r2SCAN+rVV10 with HSE06 band edges predicts that CdS(100) (F-43m) on a BaTiO3(100) (Amm2) substrate, fit 3 has a VBM of CdS relative to BaTiO3 of 1.39 eV and a CBM of CdS relative to BaTiO3 of -0.0178 eV.

r2SCAN+rVV10 with HSE06 band edges predicts that SnSe(100) (Pnma) on a ZnSe(110) (F-43m) substrate has a VBM of SnSe relative to ZnSe of 1.41 eV and a CBM of SnSe relative to ZnSe of 0.0492 eV.

r2SCAN+rVV10 with HSE06 band edges predicts that Li2O(111) (Fm-3m) on a WSe2(0001) (P6_3/mmc) substrate has a VBM of Li2O relative to WSe2 of -0.587 eV and a CBM of Li2O relative to WSe2 of 4.66 eV.

r2SCAN+rVV10 with HSE06 band edges predicts that ZrO2(111) (Fm-3m) on a MgS(100) (Fm-3m) substrate has a VBM of ZrO2 relative to MgS of -1.94 eV and a CBM of ZrO2 relative to MgS of -0.775 eV.

r2SCAN+rVV10 with HSE06 band edges predicts that PbTiO3(210) (P4mm) on a GeTe(100) (Fm-3m) substrate has a VBM of PbTiO3 relative to GeTe of -2.51 eV and a CBM of PbTiO3 relative to GeTe of 0.0615 eV.

r2SCAN+rVV10 with HSE06 band edges gives ZnSiN2(100) (Pna2_1) on a Ca3SnO(100) (Pm-3m) substrate a VBM of ZnSiN2 relative to Ca3SnO of -3.61 eV and a CBM of ZnSiN2 relative to Ca3SnO of 1.03 eV.

r2SCAN+rVV10 with HSE06 band edges gives Ba2NF(10-14) (R-3m) on a MgGeP2(001) (I-42d) substrate a VBM of Ba2NF relative to MgGeP2 of -0.131 eV and a CBM of Ba2NF relative to MgGeP2 of -0.378 eV.

r2SCAN+rVV10 with HSE06 band edges predicts that CaO2(001) (I4/mmm) on a Si(111) (Fd-3m) substrate has a VBM of CaO2 relative to Si of -0.685 eV and a CBM of CaO2 relative to Si of 3.31 eV.

r2SCAN+rVV10 with HSE06 band edges predicts that SnS(100) (Pnma) on a CsPbBr3(110) (Pm-3m) substrate has a VBM of SnS relative to CsPbBr3 of 0.387 eV and a CBM of SnS relative to CsPbBr3 of 0.594 eV.

r2SCAN+rVV10 with HSE06 band edges gives Rb2S(110) (Fm-3m) on a Ge(110) (Fd-3m) substrate a VBM of Rb2S relative to Ge of -2.44 eV and a CBM of Rb2S relative to Ge of -0.154 eV.

r2SCAN+rVV10 with HSE06 band edges gives CaS(100) (Fm-3m) on a FeSi(100) (P2_13) substrate a VBM of CaS relative to FeSi of -1.29 eV and a CBM of CaS relative to FeSi of 0.651 eV.

r2SCAN+rVV10 with HSE06 band edges predicts that ZnV2O6(001) (C2/m) on a BiVO4(110) (C2/c) substrate, fit 3 has a VBM of ZnV2O6 relative to BiVO4 of -0.741 eV and a CBM of ZnV2O6 relative to BiVO4 of -0.296 eV.

r2SCAN+rVV10 with HSE06 band edges predicts that Pnma CaZrO3(010) on F-43m AlP(110) has a VBM of CaZrO3 relative to AlP of -2.77 eV and a CBM of CaZrO3 relative to AlP of 0.597 eV.

r2SCAN+rVV10 with HSE06 band edges gives P-43m Cu3NbS4(110) on Pm-3m SrTiO3(110), fit 2 a VBM of Cu3NbS4 relative to SrTiO3 of 2.03 eV and a CBM of Cu3NbS4 relative to SrTiO3 of 1.27 eV.

r2SCAN+rVV10 with HSE06 band edges gives GeS(001) (Pnma) on a ScAl3N4(010) (Cm) [wurtzite (11-20)] substrate a VBM of GeS relative to ScAl3N4 of 1.75 eV and a CBM of GeS relative to ScAl3N4 of -1.60 eV.

r2SCAN+rVV10 with HSE06 band edges predicts that R-3m CdCN2(01-12) on F-43m InP(110) has a VBM of CdCN2 relative to InP of -0.736 eV and a CBM of CdCN2 relative to InP of 1.48 eV.

r2SCAN+rVV10 with HSE06 band edges gives BaSe3(001) (P-42_1m) on a La2Zr2O7(110) (Fd-3m) substrate a VBM of BaSe3 relative to La2Zr2O7 of 1.26 eV and a CBM of BaSe3 relative to La2Zr2O7 of -2.43 eV.

r2SCAN+rVV10 with HSE06 band edges gives La2SiO5(10-1) (P2_1/c) on an Ag3AsS4(010) (Pmn2_1) substrate a VBM of La2SiO5 relative to Ag3AsS4 of -1.26 eV and a CBM of La2SiO5 relative to Ag3AsS4 of 3.39 eV.

r2SCAN+rVV10 with HSE06 band edges predicts that Fm-3m PbS(100) on R-3m KHoS2(10-14) (remark: 4f levels left out) has a VBM of PbS relative to KHoS2 of 1.38 eV and a CBM of PbS relative to KHoS2 of -1.36 eV.

r2SCAN+rVV10 with HSE06 band edges gives Ba2MgWO6(100) (Fm-3m) on an InGaP2(100) (P-4m2) [zincblende (110)] substrate, fit 4 a VBM of Ba2MgWO6 relative to InGaP2 of -2.40 eV and a CBM of Ba2MgWO6 relative to InGaP2 of 0.108 eV.

r2SCAN+rVV10 with HSE06 band edges predicts that BAs(110) (F-43m) on a ZnSiN2(010) (Pna2_1) substrate has a VBM of BAs relative to ZnSiN2 of 2.29 eV and a CBM of BAs relative to ZnSiN2 of -0.835 eV.

r2SCAN+rVV10 with HSE06 band edges gives Fm-3m NaCl(100) on F-43m InP(100) a VBM of NaCl relative to InP of -2.91 eV and a CBM of NaCl relative to InP of 2.39 eV.

r2SCAN+rVV10 with HSE06 band edges gives Ca2Ta2O7(110) (Fd-3m) on a Si(110) (Fd-3m) substrate a VBM of Ca2Ta2O7 relative to Si of -2.33 eV and a CBM of Ca2Ta2O7 relative to Si of 0.270 eV.

r2SCAN+rVV10 with HSE06 band edges predicts that Pnnm CaCl2(010) on I4/mmm Ca4Bi2O(001), fit 2 has a VBM of CaCl2 relative to Ca4Bi2O of -4.98 eV and a CBM of CaCl2 relative to Ca4Bi2O of 1.15 eV.